Computed values

- Co(CH3NC(CH3)NCH2)(Me-amd) adsorbed on Co/Si-terminated CoSi(100), Me-amd: N,N'-dimethylacetamidinate: rev-vdW-DF2 (remark: some starts fell apart, so it may be short-lived) shortest bond from adsorbate Co to surface Si 2.18 Å, shortest bond from adsorbate Co to surface Co 2.45 Å, shortest bond from adsorbate C to surface Co 2.00 Å, shortest bond from adsorbate N to surface Si 1.80 Å, shortest bond from adsorbate N to surface Co 1.94 Å, Co-C bond length within the adsorbate 2.27 Å
- CoCp adsorbed on Co/Si-terminated CoSi2(110): rev-vdW-DF2 shortest bond from adsorbate Co to surface Si 2.33 Å, shortest bond from adsorbate Co to surface Co 2.62 Å, shortest bond from adsorbate C to surface Si 1.96 Å, shortest bond from adsorbate C to surface Co 2.19 Å, longest Co-C bond length within the adsorbate 2.14 Å, longest C-C bond length within the adsorbate 1.51 Å